According to DFT (PBEsol), orthorhombic ordered Cs1.5Rb0.5PdH2 (#38) has a polycrystalline shear modulus in the Voigt-Reuss-Hill approximation of 5.03 GPa, a Hill Young's modulus EH of 13.56 GPa, a maximum phonon frequency at Γ (simulation cell) of 1714 1/cm, a Cs2PdH2–Rb2PdH2 mixing energy (I4/mmm endmembers as reference) of 4.024 meV per atom, a Voigt-Reuss-Hill Poisson ratio ν_VRH of 0.347 and a vL (polycrystal) of 2.147 km s⁻¹.